Simulation summary

## ZnGaAlTe2Se2 (space group C2, no. 5)
r²SCAN+rVV10 results
electron effective mass along [100]: 0.30 m0
conduction-band effective mass normal to the (001) plane: 0.38 m0
m_e*[010]: 0.40 m0

## ThH2Po (space group Pmmn, no. 59)
r2SCAN results
electron effective mass along [100]: 0.29 m0
m_e*[010]: 0.61 m0
c-axis electron effective mass: 24 m0